r2SCAN+rVV10 predicts that Bi4RhLa2 (space group P-4m2) has a ΔHf of -0.77 eV per atom.
r²SCAN predicts that Mg5Sr2As3N2 (space group I4/mmm) has a ΔHf of -0.98 eV per atom.
r²SCAN gives RuPuF6 (space group P-1) a ΔHf of -2.95 eV per atom.
r²SCAN gives Zn3PdLa3 (space group Imm2) a ΔHf of -0.47 eV per atom.
r²SCAN gives IrCuF6 (space group C2/c) a ΔHf of -1.73 eV per atom.
r²SCAN predicts that RbPuOsO6 (space group Imma) has a ΔHf of -2.01 eV per atom.
r²SCAN gives MoFeNi14 (space group P4/mmm) a ΔHf of 0.00 eV per atom.
r²SCAN predicts that ScMg2Zn (space group Cmcm) has a ΔHf of -0.14 eV per atom.
r²SCAN gives CeNa2P2 (space group P-3m1) a ΔHf of -0.96 eV per atom.
r²SCAN gives AuRuY2 (space group P4/mmm) a ΔHf of -0.67 eV per atom.
r2SCAN+rVV10 gives YTlP2Se6 (space group P21) a ΔHf of -0.76 eV per atom.
r²SCAN gives SnGa4Au3Ba2 (space group P-4m2) a ΔHf of -0.60 eV per atom.